{"compound": "amorphous In-Ga-Zn oxide (In:Ga:Zn = 1:2:1)", "system": "O atom (bonded to 1 Ga and 3 Zn; 3.23 Å from the defect) at interstitial H (charge +1; as a hydroxyl; nearest metals Zn at 2.2 Å, Zn at 2.6 Å, Ga at 2.7 Å, Ga at 2.8 Å and In at 2.9 Å)", "method": "LAK on r²SCAN geometries", "remark": "such values missed their lab check; a learned potential made the glass; the sign means little, as η is near 1", "¹⁷O quadrupolar coupling constant C_Q [MHz]": -1.64}
{"compound": "B1 MgO", "system": "Co atom occupying a Mg lattice site (Co_Mg), overall spin moment 0 μB when the defect charge is +1, 1 μB when it is 0, metastable arrangement when it is 0", "method": "HSE06", "remark": "the spin is unsure; a lower electronic state was found; such values missed their lab check", "emission FWHM at 0 K for electron capture in charge state +1 [eV]": 0.85, "emission FWHM at 0 K for hole capture in charge state 0 [eV]": 0.75}